We ran r2SCAN+rVV10 on Tl3UNp2Te6 (C2/m) and found that its electron m* (∥ a) is 0.30 m₀, its effective electron mass in the b direction is 0.46 m₀ and its effective mass of electrons along the ab-plane normal is 3.3 m₀.

When Rb2LiGa3F12 (R-3m) is calculated with r2SCAN, the electron effective mass in the ab plane is 0.56 m₀ and the electron effective mass along c is 0.60 m₀.

When Cu2CdSiTeS3 (#8) is calculated with r2SCAN, the effective electron mass in the b direction is 0.20 m₀, the electron effective mass at 9° from c* is 0.22 m₀ and the me* at 9° from a is 0.24 m₀.

When Cd2BrCl3 (#6) is calculated with r2SCAN+rVV10, the mn* at 2° to the bc-plane normal is 0.39 m₀ and the electron effective mass perpendicular to that direction is 0.35 m₀.

When Pb2ThCl8 (#8) is calculated with r2SCAN+rVV10, the effective electron mass in the b direction is 0.79 m₀, the mn* at 18° to the bc-plane normal is 0.93 m₀ and the me* (18° from [001]) is 2.9 m₀.

We ran r2SCAN on PaVSiO6 (#149) and found that its electron effective mass in the ab plane is 5.3 m₀ and its electron effective mass along c is 12 m₀.

We ran r2SCAN+rVV10 on RbLiZnTe2 (#119) and found that its electron effective mass in the ab plane is 0.20 m₀ and its electron effective mass along c is 0.25 m₀.

We ran r2SCAN+rVV10 on AgCuAl2Te4 (I-4) and found that its electron effective mass in the ab plane is 0.16 m₀ and its electron effective mass along c is 0.16 m₀.